DFT results

## Na5Li4Ta3S12 (Pmn2_1)
r2SCAN meta-GGA results
highest piezoelectric charge constant in shear: 88.9 pC/N
max. thickness-shear k²: 35.6 %